Calculated properties

- amorphous In2O3, reaction In-O + H2S → In-SH + H-O of one molecule with one In-O bond, at one 2.36 Å bond picked for a low transition state, with the attacked In bonded to 6 O, and the leaving O to 4 In at angles of 93°, 93° and 134° to the bond: PBE0-D3(BJ) on r2SCAN+rVV10 geometries (remark: a learned potential made the glass; the molecule falls apart with no barrier) theoretical Γ-point band gap of the product supercell 2.38 eV
- interstitial O near the interface of amorphous HfO2 on amorphous In3GaZn2O8, 1.4 Å into the amorphous HfO2 from interface 2, bonded to 2 Hf + 1 O at charge 0, bonded to 2 Hf + 1 Zn at charge -2: DFT-r2SCAN (remark: one site in one model; shallow levels aren't counted; the defect moves or rebonds away from this site) equilibrium charge state for E_F = E_VBM of a-In3GaZn2O8 0.00 e, q(E_F = E_CBM), a-In3GaZn2O8 -2 e
- Mo3Si (trimolybdenum silicide) (No. 223), migration of the Li interstitial: optB86b-vdW on r2SCAN geometries (remark: not checked against measurements) migration barrier in all three dimensions 0.44 eV, transition-state solution energy of Li, highest saddle, vs. elemental bulk Li 5.46 eV
- Ca/Ta co-substituted Hf0.5Zr0.5O2 (monoclinic, P21/c) with cation fractions of 6.25% and 12.5%, respectively, stress-free, one quasi-random Hf13Zr13Ta4Ca2O64 cell: r2SCAN+rVV10 effective coordination of Ta atoms 6.3, mean bond length at Ta sites 2.033 Å, effective coordination of Hf atoms 6.7, mean bond length at Hf sites 2.126 Å, effective coordination of Zr atoms 6.7, mean bond length at Zr sites 2.138 Å
- monoclinic gallium sesquioxide, pair made of S replacing O and Be replacing Ga (S_O–Be_Ga), charge 0, spin 1/2, on the Ga site with 4 O at a mean 1.84 Å and the O site with 3 Ga at a mean 1.91 Å, about Cs symmetry, nucleus: O with 3 Ga at 1.84 to 1.93 Å, 3.07 Å from the atom with the most spin, mean of 2 alike: DFT-HSE06 (remark: this charge is never the stable one) atomic p spin population ρ_p (PAW sphere) 0.013 electrons
- AlH(CH3)2 + (CH3)3CNH2 → Al((CH3)3CNH)(CH3)2 + H2 (protonolysis, gas phase): CCSD(T)//ωB97X-D3(BJ) heat of reaction ΔH at 298 K -87.8 kJ/mol
- an extra Co atom in organosilicate glass (SiCOH) with one methyl group to three Si, charge 0, mean over cells' lowest sites: DD-PBE0 on r2SCAN geometries (remark: not checked against measurements; the glass is a bond-switching model) incorporation energy relative to an isolated Co atom -0.24 eV
- bare Ru(0001), band of the rock of CH3 bonded to three Ru (6 modes per cell) at the reacting site after the step AlMe2* → AlMe* + Me* (earlier: AlMe3 monomer dissociates at its bond to Me), 1.0 nm² cell: DFT-PBEsol (remark: such values missed their lab check in r2SCAN+rVV10; one Me had left the Al atom beforehand, which the equation doesn't show; the product may have lower forms) harmonic band position averaged over modes with intensities as weights 434 cm^-1